Calculated properties

With DFT (r2SCAN), we obtain for CdO (space group Fm$\bar{3}$m) (at 4 GPa) a lattice constant a of 4.666 Å, a density of 8.394 g/cm³, a mean distance to the nearest neighbour of 2.333 Å, a shortest distance from Cd to its first shell of neighbours of 2.333 Å, a longest distance from Cd to its first shell of neighbours of 2.333 Å and a change in volume of -2.505 %. Measurements on CdO (Fm-3m) at ambient pressure find a = 4.7 Å. Measurements on CdO (rock-salt, Fm-3m) at ambient pressure find a density of 8.15 g/cm³.

Calculations on AuSb$_2$ (space group Pa$\bar{3}$) with DFT (PBEsol) yield a lattice constant a of 6.671 Å, a density of 9.855 g/cm³ and a mean distance to the nearest neighbour of 2.765 Å. Experiment gives it a = 6.65 Å (C2 (pyrite type), diffraction) and a density of 9.98 g/cm³ (cubic).